Simulation summary

With r²SCAN+rVV10, we obtain for La2Y3ScTe6 in C2/m an imaginary part of the interband dielectric function at 0.5 eV of 24, an imaginary part of the interband dielectric function at 0.75 eV of 9.2, an imaginary part of the interband dielectric function at 1 eV of 5.0, an imaginary part of the interband dielectric function at 1.25 eV of 3.5, an imaginary part of the interband dielectric function at 1.5 eV of 3.3 and an imaginary part of the interband dielectric function at 2 eV of 3.3.

With HSE06, we obtain for RbLi(NO3)2 in C2/c a theoretical direct band gap of 5.34 eV and a theoretical E_gap with SO coupling of 5.33 eV.

Calculations on triclinic C9H9ClN2O2 in P-1, no. 2 with r²SCAN+rVV10 yield a band-gap shift per unit pressure of -91.1 meV/GPa, a theoretical dE_g/d ln V of 1.28 eV, a theoretical logarithmic volume derivative of the minimum direct bandgap of 1.03 eV and a bulk modulus B of 14.0 GPa.

Calculations on LiTlZnF4 in P21/m with r2SCAN yield a minimum Li–F interatomic distance of 1.84 Å, a minimum Zn–F interatomic distance of 1.86 Å and a minimum Tl–F interatomic distance of 2.70 Å.